Ag2Cu2Al (P3m1), Au substituting for Cu (site 4 of 4), 25% Au by r2SCAN+D3(BJ) => density of states N(E) averaged over approximately EF ± 0.4 eV 0.274 states/eV per atom
tetragonal BaPd₂InGe (P4/nmm) by HSEsol => density of states N(E) averaged over approximately EF ± 0.2 eV 0.520 states/eV per atom
monoclinic Zr₂Sn₃Se₁₀ (C2/m), two-dimensional crystal, 1L by rVV10 => valence band maximum below the vacuum level 6.02 eV
monoclinic Ag₂HgSiSe₃Te(010) (Cm), 8.3-Å-thick slab by vdW-DF2 => electron affinity 4.54 eV
monoclinic CaMg₈Rh₄ (C2/m), neutral native rhodium interstitial, supercell size: 26 atoms, reference: pure elements by r2SCAN => defect formation energy -0.02 eV
Cd2Zn2Hg2S3Se3 (Cm) by PET-MAD-S 1.6 (machine-learned potential) => mean atomic volume 25.2 Å3/atom
monoclinic MnFe₂Pt₈ (C2/m) by PBEsol => softest optical mode frequency at q = 0 (negative if unstable) 76.30 1/cm
andalusite (Al₂SiO₅), gallium dopant on a silicon site, site fraction 1/4 by MS2 => total spin magnetic moment of the cell 1 μ_B, largest local magnetic moment (spin contribution) 0.513 μ_B